{"formula": "cubic PtHfSi", "sg": "F-43m", "case": "(1 1 0) slab, 8.6 Å thick", "xc": "PW91", "electron affinity [eV]": 3.65}
{"formula": "rhombohedral CrAuO2", "sg": "R-3m", "case": "(11-20) slab, 7.6 Å thick", "xc": "DFT (PBE)", "electron affinity [eV]": 4.30}
{"formula": "trigonal GaInNAs", "sg": "P3m1", "case": "(11-20) slab, 5.6 Å thick", "xc": "DFT (PBE)", "electron affinity [eV]": 4.56}
{"formula": "rhombohedral CdPbSeTe", "sg": "R3m", "case": "(11-20) slab, 8.5 Å thick", "xc": "DFT (PBEsol)", "electron affinity [eV]": 3.97}
{"formula": "Sn4Se5S3", "sg": "Cm", "case": "sheet, 2 layers", "xc": "PBE+D3(BJ)", "remark": "doubtful", "electron affinity [eV]": 5.26}
{"formula": "rhombohedral Al2SeS", "sg": "R3m", "case": "free-standing 2D crystal, layer number N = 1", "xc": "r2SCAN+D4", "electron affinity [eV]": 3.92}
{"formula": "mercury telluride (HgTe)", "case": "(110)-oriented film, roughly 7 Å in thickness, outermost Te sites occupied by S", "xc": "PBEsol+D3(BJ)", "electron affinity [eV]": 5.27}
{"formula": "HfZrO4", "sg": "Pmmn", "case": "(100) surface, 3.5 Å film", "xc": "DFT-LDA", "electron affinity [eV]": 2.77}
{"formula": "orthorhombic HgGeSe2", "sg": "Pmn2_1", "case": "(1 0 0) slab, 7.8 Å thick", "xc": "DFT (PBEsol)", "electron affinity [eV]": 5.01}
{"formula": "ZrSSe", "sg": "P-3m1", "case": "sheet, 1 layer", "xc": "DFT-LDA", "remark": "doubtful", "electron affinity [eV]": 5.37}
{"formula": "trigonal cesium hexafluorozirconate (Cs2ZrF6)", "sg": "P-3m1", "case": "(10-10) slab, 10.7 Å thick", "xc": "HSE06@PBE", "electron affinity [eV]": 0.53}
{"formula": "rhombohedral magnesium peroxide (MgO2)", "sg": "R-3m", "case": "(11-20) slab, 6.3 Å thick", "xc": "DFT (PBEsol)", "electron affinity [eV]": 2.38}
{"formula": "MgCd2Cl6", "sg": "P-31m", "case": "sheet, 1 layer", "xc": "HSE06@PBE", "electron affinity [eV]": 3.37}
{"formula": "SnZrHfS6", "case": "free-standing 2D crystal", "xc": "DFT (PBEsol)", "electron affinity [eV]": 5.49}
{"formula": "orthorhombic Ta2Se5", "sg": "Pmmn", "case": "free-standing 2D crystal, layer number N = 1", "xc": "PBE+D3(BJ)", "electron affinity [eV]": 5.32}
{"formula": "monoclinic Ge3SSeTe", "sg": "Cm", "case": "(0 1 0) slab, 6.0 Å thick", "xc": "DFT (PBE)", "electron affinity [eV]": 4.24}
{"formula": "magnesium oxide (MgO)", "case": "(0 0 1) slab, 10.4 Å thick", "xc": "DFT (r2SCAN)", "electron affinity [eV]": 1.15, "experimental value": "MgO (Fm-3m): electron affinity 1 eV"}
{"formula": "Bi5Sb3S6Se6", "case": "free-standing 2D crystal", "xc": "hybrid DFT (HSE06)", "remark": "doubtful", "electron affinity [eV]": 4.51}
{"formula": "rhombohedral Al2PAs", "sg": "R3m", "case": "(11-20) slab, 13.8 Å thick", "xc": "PW91", "electron affinity [eV]": 4.47}
{"formula": "4H-silicon carbide", "case": "(10-10) slab, 8.1 Å film with H-terminated surfaces", "xc": "WC", "electron affinity [eV]": 2.32}
{"formula": "TlBiTe2", "sg": "R-3m", "case": "(11-20) surface, 9.0 Å film", "xc": "MS2", "electron affinity [eV]": 3.89}
{"formula": "zinc telluride (ZnTe)", "case": "(1 1 0) slab, 15.3 Å thick", "xc": "DFT (PBE)", "electron affinity [eV]": 3.67, "experimental value": "ZnTe (zincblende, F-43m): electron affinity 3.53 eV"}
{"formula": "1T-hafnium diselenide", "case": "free-standing 2D crystal, N = 3 layers", "xc": "HSE06@PBE", "electron affinity [eV]": 4.73}
{"formula": "tetragonal BiCaS2F", "sg": "P4/nmm", "case": "free-standing 2D crystal, layer number N = 1", "xc": "r2SCAN+D3(BJ)", "electron affinity [eV]": 4.04}